Relaxed structures from a DFT study of interstitial O at the coincidence interface of RuAl(110) with Ti(0001)

They can include metastable forms and reference structures, such as a clean host or a free molecule. Learned potentials proposed many of the starting structures, and made any amorphous part.

A periodic cell (Al60ORu60Ti72), relaxed in r2SCAN with the first 38 atoms held:
193
Lattice="8.9482 4.2182 0 -2.9827 12.6547 0 -0.1492 -0.9537 22.2344" pbc="T T T"
Ti 2.856 1.254 19.24
Ti 2.778 13.701 19.25
Ti -0.05 1.439 19.283
Ti -1.22 3.969 19.327
Ti 4.975 8.47 19.323
Ti 6.72 10.925 19.283
Ti 3.974 11.203 19.319
Ti 5.659 13.474 19.33
Ti 6.041 5.853 19.366
Ti 3.259 6.085 19.406
Ti 0.498 6.358 19.377
Ti 2.273 8.807 19.404
Ti -0.477 9.043 19.405
Ti 7.348 3.346 19.546
Ti 4.458 3.516 19.536
Ti 1.592 3.727 19.467
Ti 1.17 11.446 19.471
Ti -1.696 11.624 19.53
Ru 5.856 7.551 21.419
Ru 5.816 11.782 21.43
Ru -0.094 3.385 21.458
Ru 2.894 3.369 21.535
Ru -0.136 7.584 21.454
Ru 2.866 7.565 21.456
Ru -0.166 11.747 21.544
Ru 2.815 11.728 21.479
Ru -0.139 -0.886 21.566
Ru 5.859 3.344 21.566
Al 1.38 1.241 21.705
Al 4.337 1.221 21.696
Al -1.605 5.46 21.748
Al 4.301 13.88 21.736
Al 4.407 5.44 21.793
Al 7.379 5.45 21.752
Al 1.424 5.458 21.792
Al -1.681 9.682 21.786
Al 1.304 9.677 21.804
Al 4.324 9.673 21.759
Ru 0.036 2.2 1.521
Ru 3.004 2.19 1.504
Al 1.524 4.302 1.51
Al 4.503 4.296 1.534
Al 7.477 4.297 1.542
Ru 0.025 6.408 1.538
Ru 6.011 6.414 1.546
Al -1.488 8.513 1.49
Al 1.512 8.516 1.497
Al 4.505 8.519 1.488
Al 7.492 8.522 1.486
Ru 2.999 10.623 1.548
Ru 5.987 10.623 1.528
Al -1.482 12.736 1.534
Al 1.502 12.731 1.509
Al 4.48 12.729 1.487
Ru 2.988 14.835 1.512
Ru 5.96 14.835 1.538
Ru 3.023 6.409 1.558
Ru -0.002 10.622 1.561
Ru 0.014 0.083 3.627
Al 1.518 2.192 3.646
Al 4.49 2.19 3.643
Ru 0.026 4.302 3.613
Ru 3.007 4.301 3.625
Ru 5.984 4.3 3.63
Ru 0.015 8.516 3.601
Ru 3.007 8.518 3.606
Ru 5.993 8.522 3.603
Ru 0.014 12.734 3.619
Ru 2.996 12.733 3.608
Ru 5.976 12.733 3.604
Al -1.47 6.409 3.657
Al 1.517 6.41 3.664
Al 4.506 6.412 3.667
Al 7.486 6.412 3.66
Al -1.49 10.625 3.666
Al 1.506 10.624 3.665
Al 4.495 10.625 3.659
Al 4.479 14.845 3.652
Ru 3.004 2.201 5.75
Al 1.525 4.309 5.723
Al 4.498 4.307 5.74
Al 7.467 4.308 5.737
Al -1.473 8.526 5.699
Al 1.509 8.523 5.699
Al 4.509 8.527 5.705
Al 7.479 8.525 5.71
Al -1.487 12.742 5.72
Al 1.507 12.742 5.706
Al 4.476 12.74 5.701
Ru 0.02 2.199 5.753
Ru 0.023 6.413 5.759
Ru 3.012 6.42 5.767
Ru 5.983 6.417 5.764
Ru 0.015 10.634 5.759
Ru 3 10.625 5.761
Ru 5.986 10.638 5.759
Ru 5.97 14.849 5.759
Ru 2.998 14.855 5.755
Al 1.514 2.204 7.838
Ru 0.034 4.31 7.828
Ru 0.022 8.527 7.81
Ru 3.01 8.524 7.82
Ru 5.995 8.524 7.834
Ru 0.003 12.749 7.817
Ru 2.984 12.746 7.824
Ru 5.968 12.742 7.808
Ru 0.002 0.085 7.861
Al 4.492 2.208 7.852
Ru 3.017 4.322 7.873
Ru 5.983 4.312 7.888
Al -1.471 6.414 7.869
Al 1.525 6.418 7.875
Al 4.494 6.417 7.896
Al 7.474 6.417 7.854
Al -1.49 10.634 7.856
Al 1.512 10.637 7.874
Al 4.487 10.633 7.87
Al 4.479 14.856 7.873
Al -1.503 8.489 9.787
Al 1.532 8.547 9.818
Al 4.506 8.507 9.831
Al 7.548 8.525 9.847
Al 1.444 12.758 9.827
Al 4.466 12.752 9.814
Al 1.532 4.3 9.867
Al 4.503 4.326 9.932
Al 7.466 4.303 9.925
Al -1.501 12.762 9.851
Ru 0.028 2.209 10.045
Ru 2.994 2.205 10.053
Ru 0.037 6.429 10.096
Ru 6.009 6.453 10.106
Ru -0.012 10.639 10.087
Ru 2.979 14.829 10.103
Ru 2.979 6.45 10.237
Ru 5.97 10.57 10.153
Ru 2.995 10.679 10.176
Ru 5.987 14.825 10.164
Ti 4.406 2.073 12.101
Ti 1.504 2.213 12.055
Ti 7.573 6.53 12.095
Ti 4.366 14.506 12.136
Ti 4.63 6.738 12.154
Ti -1.057 7.01 12.181
Ti 6.249 9.028 12.213
Ti -1.719 9.886 12.215
Ti 1.072 10.053 12.155
Ti 5.335 11.796 12.236
Ti 2.721 12.267 12.18
Ti 0.006 -0.157 12.33
Ti 0.271 4.734 12.333
Ti 3.585 9.362 12.283
Ti -0.165 12.416 12.258
Ti 6.008 4.294 12.378
Ti 3.041 4.548 12.355
Ti 1.659 7.241 12.368
O -0.085 8.605 12.67
Ti 2.881 1.294 14.511
Ti 0.078 1.481 14.517
Ti 5.628 13.446 14.514
Ti 2.788 13.75 14.519
Ti 7.406 3.388 14.649
Ti 4.532 3.631 14.647
Ti 1.676 3.754 14.642
Ti -1.151 4.012 14.563
Ti 6.155 5.947 14.56
Ti 3.302 6.175 14.603
Ti 4.993 8.466 14.644
Ti -0.468 8.849 14.568
Ti 6.656 10.755 14.602
Ti 3.871 11.1 14.566
Ti 1.138 11.421 14.606
Ti -1.642 11.49 14.59
Ti 0.561 6.25 14.764
Ti 2.278 8.738 14.794
Ti 4.336 1.966 16.962
Ti 1.47 2.17 17.002
Ti 7.582 6.599 16.979
Ti 4.781 6.854 17.01
Ti -0.782 7.38 17.023
Ti 6.487 9.236 17.024
Ti 3.707 9.538 17.04
Ti 0.883 9.765 17.04
Ti -1.901 9.931 17.032
Ti 5.328 11.856 16.973
Ti 2.516 12.063 17.01
Ti 4.221 14.394 16.991
Ti -0.121 -0.203 17.09
Ti 5.983 4.248 17.116
Ti 3.135 4.5 17.112
Ti 0.333 4.728 17.105
Ti 2.011 7.125 17.084
Ti -0.294 12.261 17.065

A slab (Al60ORu60Ti72, net moment 15.1 μB), relaxed in r2SCAN with the first 38 atoms held:
193
Lattice="8.9482 4.2182 0 -2.9827 12.6547 0 0 0 32.91" pbc="T T F"
Ti -0.05 1.439 13.501
Ti 7.728 8.187 13.545
Ti 4.975 8.47 13.54
Ti 6.72 10.925 13.5
Ti 3.974 11.203 13.536
Ti 5.659 13.474 13.548
Ti 2.778 13.701 13.467
Ti -0.127 13.909 13.457
Ti 6.041 5.853 13.583
Ti 3.259 6.085 13.623
Ti 0.498 6.358 13.594
Ti 2.273 8.807 13.621
Ti -0.477 9.043 13.622
Ti 1.592 3.727 13.684
Ti 1.17 11.446 13.688
Ti -1.696 11.624 13.747
Ti 4.458 3.516 13.753
Ti 4.365 16.001 13.763
Ru 5.856 7.551 15.637
Ru 5.816 11.782 15.647
Ru -0.094 3.385 15.675
Ru -0.136 7.584 15.672
Ru 2.866 7.565 15.673
Ru 2.815 11.728 15.696
Ru 5.859 3.344 15.783
Ru 2.894 3.369 15.753
Ru -0.166 11.747 15.761
Ru 5.826 15.987 15.783
Al 1.38 1.241 15.922
Al 1.354 13.876 15.913
Al 4.407 5.44 16.011
Al 7.379 5.45 15.969
Al 1.424 5.458 16.01
Al -1.681 9.682 16.003
Al 1.304 9.677 16.021
Al 4.324 9.673 15.977
Al 7.343 9.678 15.965
Al 4.301 13.88 15.953
O -0.118 8.64 6.203
Ti 2.666 12.214 6.153
Ti -1.774 9.857 6.26
Ti -1.083 6.949 6.37
Ti 1.529 2.204 6.475
Ti 5.995 4.288 6.54
Ti 7.674 6.525 6.527
Ti 6.343 9.008 6.503
Ti 4.309 14.395 6.474
Ti 3.12 4.522 6.591
Ti 0.408 4.753 6.581
Ti 4.712 6.87 6.553
Ti 1.622 7.378 6.634
Ti 3.652 9.403 6.587
Ti 1.129 10.086 6.638
Ti -0.136 12.378 6.561
Ti 1.392 14.65 6.634
Ti 5.977 16.624 6.555
Ti 5.318 11.787 6.652
Ti -0.518 8.773 8.503
Ti 0.104 1.414 8.748
Ti 3.265 6.175 8.725
Ti 7.835 8.222 8.734
Ti 3.769 11.086 8.739
Ti -1.573 11.398 8.706
Ti 5.703 13.496 8.709
Ti 2.858 13.659 8.7
Ti 4.564 3.638 8.84
Ti 1.708 3.741 8.842
Ti 6.151 5.929 8.754
Ti 6.642 10.744 8.827
Ti -0.15 13.923 8.829
Ti 4.399 16.018 8.777
Ti 0.521 6.307 8.876
Ti 5.005 8.492 8.881
Ti 2.214 8.733 8.921
Ti 1.138 11.516 8.895
Ti 1.452 2.206 11.249
Ti 7.567 6.612 11.218
Ti 4.765 6.843 11.241
Ti -0.785 7.417 11.166
Ti 6.49 9.247 11.249
Ti 0.853 9.762 11.235
Ti -1.875 9.915 11.173
Ti 5.3 11.854 11.19
Ti 2.505 12.068 11.242
Ti 4.232 14.407 11.219
Ti 1.363 14.625 11.208
Ti 6.005 4.253 11.312
Ti 3.144 4.507 11.311
Ti 0.33 4.768 11.306
Ti 2.003 7.128 11.284
Ti 3.678 9.541 11.252
Ti -0.321 12.277 11.309
Ti 5.847 16.654 11.278
Al 7.342 7.562 17.946
Ru -0.113 1.238 17.973
Al 1.373 3.342 17.967
Al 4.355 3.336 17.99
Ru -0.125 5.447 17.989
Ru 2.873 5.448 18.011
Ru 5.862 5.453 17.998
Al -1.634 7.553 17.954
Al 1.363 7.556 17.961
Al 4.356 7.56 17.951
Ru -0.149 9.661 18.012
Ru 2.851 9.664 18
Ru 5.839 9.664 17.981
Al -1.627 11.775 17.992
Al 1.355 11.771 17.971
Al 4.332 11.769 17.95
Ru -0.127 13.884 17.956
Ru 2.84 13.874 17.966
Ru 5.813 13.875 17.991
Al 4.347 15.991 17.998
Al 1.37 1.228 20.094
Ru -0.124 3.338 20.08
Ru 2.856 3.336 20.089
Ru 5.838 3.335 20.093
Al 1.364 5.448 20.11
Al 4.358 5.448 20.115
Al 7.341 5.447 20.106
Ru -0.133 7.553 20.078
Ru 2.858 7.554 20.078
Ru 5.844 7.557 20.074
Al -1.633 9.66 20.115
Al 1.36 9.66 20.114
Al 4.348 9.661 20.108
Al 7.329 9.665 20.105
Ru -0.129 11.771 20.09
Ru 2.851 11.77 20.084
Ru 5.83 11.77 20.077
Al 1.359 13.881 20.093
Al 4.334 13.88 20.103
Ru 5.837 15.991 20.093
Ru -0.124 1.228 22.212
Al 1.363 3.337 22.193
Al 4.346 3.337 22.197
Ru -0.128 5.446 22.215
Ru 2.856 5.447 22.216
Ru 5.841 5.447 22.215
Al -1.623 7.555 22.189
Al 1.363 7.555 22.188
Al 4.35 7.555 22.188
Al 7.331 7.555 22.19
Ru -0.13 9.662 22.217
Ru 2.855 9.662 22.217
Ru 5.838 9.664 22.215
Al -1.62 11.772 22.197
Al 1.363 11.771 22.195
Al 4.345 11.772 22.192
Ru -0.128 13.882 22.21
Ru 2.851 13.881 22.212
Ru 5.833 13.88 22.215
Al 4.346 15.991 22.198
Al 1.364 1.228 24.311
Ru -0.127 3.338 24.297
Ru 2.855 3.337 24.297
Ru 5.838 3.337 24.299
Al 1.364 5.446 24.315
Al 4.348 5.446 24.314
Al 7.331 5.446 24.313
Ru -0.129 7.554 24.293
Ru 2.855 7.555 24.293
Ru 5.839 7.555 24.295
Al -1.622 9.663 24.314
Al 1.362 9.662 24.315
Al 4.346 9.663 24.315
Al 7.329 9.664 24.315
Ru -0.129 11.772 24.298
Ru 2.853 11.771 24.297
Ru 5.836 11.771 24.296
Al 1.363 13.882 24.311
Al 4.344 13.881 24.313
Ru 5.837 15.991 24.299
Ru -0.127 1.227 26.408
Al 1.364 3.337 26.384
Al 4.346 3.336 26.385
Ru -0.128 5.446 26.409
Ru 2.856 5.446 26.409
Ru 5.839 5.446 26.409
Al -1.62 7.554 26.381
Al 1.363 7.554 26.379
Al 4.347 7.554 26.38
Al 7.33 7.554 26.382
Ru -0.129 9.662 26.409
Ru 2.855 9.662 26.409
Ru 5.838 9.663 26.41
Al -1.62 11.771 26.386
Al 1.363 11.771 26.384
Al 4.345 11.771 26.383
Ru -0.128 13.881 26.406
Ru 2.853 13.88 26.407
Ru 5.835 13.88 26.409
Al 4.346 15.99 26.386
